Compound, Symmetry, Case, Method, Result
CrGeS3, "P2_1/m, no. 11", calculated at 300 K, r2SCAN+rVV10, wavenumber below which modes carry 50% of the heat in a polycrystal with 100 nm grains 84 cm^-1; wavenumber below which modes carry 90% of the heat in a polycrystal with 100 nm grains 173 cm^-1
Eu2SiO3Cl2, "I4/m, no. 87", -, DFT (r2SCAN), constant-volume specific heat capacity at 298 K 0.355 kJ/(kg K)